According to DFT (r2SCAN), interstitial C next to interstitial N in diamond cubic Si (Fd-3m) (charge -1, Cs symmetry, local vibrational mode: the highest of 6, mainly a stretch of Si-C) has a fractional contribution of the defect's carbon atom to the kinetic energy of the mode of 0.78, a fractional contribution of the defect's nitrogen atom to the kinetic energy of the mode of 0.11, a mode KE fraction on one Si (1.77 Å from defect C) of 0.07, a mode KE fraction on one Si (1.77 Å from defect N) of 0.02 and an angle of the mode eigenvector to a ⟨111⟩ axis at the defect's carbon atom of 16 degrees.

At the HSE06 on r2SCAN+rVV10 cells level, Si3N4, amorphous phase (remark: a learned potential made the glass) shows a computed electronic gap with band tails included of 4.31 eV.

At the optB88-vdW//rev-vdW-DF2 level, the reaction SiCl2CH3* → SiClCH3* + Cl* on Ir(111) (remark: the same calculation in rev-vdW-DF2 missed its lab check) shows an activation energy from the adsorbed reactant of 0.37 eV.

At the hybrid DFT (HSE06) level, Cu_i in BN (boron nitride) (F-43m) (each chemical potential set to the energy per atom of the pure element) (remark: a lower state may be missing; not converged with the cell's size; not checked against measurements) shows an E_f(q = -1, EF = E_VBM) of 18.65 eV.

At the PBEsol ΔSCF on r2SCAN+rVV10 geometries level, an Al atom (bonded to 3 C, and to O of the surface) of intact adsorbed AlEt3 on 0.25 ML O(hcp)/Ru(0001)-(2×2) (surface coverage 0.99 nm⁻²) (remark: its lab check passed, but had no case like this; its calibration, in a metal, may not carry over) shows an Al 2p3/2 binding energy (referenced to the Fermi level, calibrated to one measured line) of 71.76 eV.

According to DFT (r2SCAN), Sb_Si in CoSi (cobalt monosilicide) (P213) (remark: not checked against measurements) has a formation energy above that of the most favorable Sb site, at the Co-rich extreme where the formation energy of a native defect falls to zero of 0.00 eV, a formation energy above that of the most favorable Sb site, at the Si-rich extreme where the formation energy of a native defect falls to zero of 0.00 eV and a ΔEf relative to the most stable Sb site (midpoint chemical potentials) of 0.00 eV.

At the rev-vdW-DF2//r2SCAN+rVV10 level, the removal of one surface atom as SiF4(g) on F-containing a-SiO2 with 4.1 HF/nm² adsorbed (rearranged structure) (1.45 nm^2 surface supercell) (remark: not checked against measurements; a rebuilt layer, which a real surface needn't reach; an upper bound; one patch of a glass that a learned potential made) shows a minimum removal energy over the sites sampled, any ligands coming from the surface of 0.87 eV.

According to r2SCAN+rVV10//rev-vdW-DF2, dissociation of adsorbed SiCl3CH3 into adsorbed SiCl2CH3 and an adsorbed Cl atom on Si-terminated MnP-type RhSi(011) (axes b < a < c) (remark: not checked against measurements) has a ΔEr (each adsorbed species calculated separately) of -1.16 eV.

According to DFT (r2SCAN), an O atom (bonded to 2 Ga and 1 Zn; 3.30 Å from the defect) at interstitial H (charge +1; as a hydroxyl; nearest metals Zn at 2.4 Å, Zn at 2.5 Å, In at 2.6 Å, Ga at 2.9 Å and In at 3.0 Å) in amorphous InGaZnO4 (cooled at 3 K/ps) (remark: not checked against measurements; a learned potential made the glass; includes a lasting rearrangement of the glass; without the cell's charged background, about 0.2 eV higher per unit of positive charge; with the core hole its sign may differ) has an O 1s BE shift (initial state only) vs. mean O BE of the defect-free film of 0.03 eV and an O 1s binding energy shift in the initial-state approximation, relative to the same atom without the defect of 0.17 eV.

At the LAK on r2SCAN geometries level, an O atom (bonded to 1 In and 3 Zn; 2.68 Å from the defect) at interstitial H (charge -1; as H on metal; nearest metals Ga at 1.6 Å, Zn at 2.1 Å, Zn at 3.0 Å, In at 3.2 Å and Zn at 3.3 Å) in amorphous In-Ga-Zn oxide (In:Ga:Zn = 1:1:2) (remark: such values missed their lab check; a learned potential made the glass; usually not the lowest form at this charge; includes a lasting rearrangement of the glass) shows a ¹⁷O quadrupolar coupling constant C_Q of 3.57 MHz.

According to DFT (r2SCAN), C (Fd-3m) (under a constant hydrostatic pressure of 8 GPa, in tension along [100], other stresses relaxed, stress and strain counted from the hydrostatic state) has a [010] lateral strain at a longitudinal tensile strain of 30% of 0.9 %, a [010] lateral strain at a longitudinal tensile strain of 32.5% of 1.3 %, a [010] lateral strain at a longitudinal tensile strain of 35% of 1.7 %, a [010] lateral strain at a longitudinal tensile strain of 37.5% of 2.2 %, a [010] lateral strain at a longitudinal tensile strain of 40% of 2.6 % and a [010] lateral strain at a longitudinal tensile strain of 42.5% of 2.9 %.

According to RPBE//r2SCAN+rVV10, H2 adsorbed on a full inhibitor layer of acetic acid (bound by AcOH → C2H3O2* + ½ H2; 7.4 per nm²) on bare W(110) (1.48 nm² cell) (remark: r2SCAN+rVV10 missed its lab check on layers' densities and losses) has an adsorption energy of the intact molecule, negative when bound of 0.02 eV.